Simulation summary

[DFT (PBEsol)] alpha-AgGaO2 [R-3m], -1.5% uniaxial strain along [1-100]: energy relative to the unstrained cell = 1.967 meV/atom, uniaxial stress, positive in tension = -3.150 GPa
[PET-OMat-S (machine-learned potential)] rock-salt SnSe, -4.5% uniaxial strain along [111]: energy relative to the unstrained cell = 5.547 meV/atom, uniaxial stress, positive in tension = -1.375 GPa
[DFT (r2SCAN)] K2SeS [P63mc], +3% biaxial strain in the (0001) plane: energy relative to the unstrained cell = 8.212 meV/atom, mean in-plane stress, positive in tension = 1.306 GPa
[DFT (r2SCAN)] Hf2N2S [No. 164], +1.5% uniaxial strain along [0001]: energy relative to the unstrained cell = 2.330 meV/atom, uniaxial stress, positive in tension = 3.628 GPa
[rev-vdW-DF2] SnPtS4 [P-3m1], +3% uniaxial strain along [1-100]: energy relative to the unstrained cell = 7.357 meV/atom, uniaxial stress, positive in tension = 3.848 GPa
[MACE-MPA-0 (machine-learned potential)] YbHgSn [P63mc], +2% biaxial strain in the (0001) plane: energy relative to the unstrained cell = 8.054 meV/atom, mean in-plane stress, positive in tension = 2.363 GPa
[DFT (r2SCAN)] ordered GaAs0.25P0.25Sb0.5 [No. 82], +1.5% uniaxial strain along [100]: energy relative to the unstrained cell = 1.395 meV/atom, uniaxial stress, positive in tension = 1.211 GPa
[PET-OMat-S (machine-learned potential)] ordered Al1.5Ga0.5O3 [No. 7], +1% uniaxial strain along [010]: energy relative to the unstrained cell = 0.936 meV/atom, uniaxial stress, positive in tension = 3.341 GPa
[hybrid DFT (HSE06)] Ag2In2Se3S [Pm], +2% uniaxial strain along [010]: energy relative to the unstrained cell = 1.400 meV/atom, uniaxial stress, positive in tension = 0.831 GPa
[DFT (PBEsol)] ordered Mg0.25Cd0.25Zn0.5S [No. 160], -2.4% uniaxial strain along [11-20]: energy relative to the unstrained cell = 2.655 meV/atom, uniaxial stress, positive in tension = -1.669 GPa
[PET-OMAD-S (machine-learned potential)] Hf2WAl3 [R-3m], +3% uniaxial strain along [0001]: energy relative to the unstrained cell = 9.596 meV/atom, uniaxial stress, positive in tension = 5.721 GPa
[r2SCAN+rVV10] Ge3Si6C [Cm], -1.5% uniaxial strain along [001]: energy relative to the unstrained cell = 2.797 meV/atom, uniaxial stress, positive in tension = -3.203 GPa
[PET-OMat-S (machine-learned potential)] NbAuAl2 [P4/mmm], +2% biaxial strain in the (100) plane: energy relative to the unstrained cell = 6.414 meV/atom, mean in-plane stress, positive in tension = 2.846 GPa
[BLYP] NaYO2 [No. 194], +1% uniaxial strain along [11-20]: energy relative to the unstrained cell = 0.847 meV/atom, uniaxial stress, positive in tension = 1.837 GPa
[WC] ordered Sn0.25Si0.75 [No. 59], -3% uniaxial strain along [010]: energy relative to the unstrained cell = 8.402 meV/atom, uniaxial stress, positive in tension = -3.851 GPa
[rVV10] Ge6SSeTe4 [No. 156], -2% biaxial strain in the (0001) plane: energy relative to the unstrained cell = 5.730 meV/atom, mean in-plane stress, positive in tension = -1.691 GPa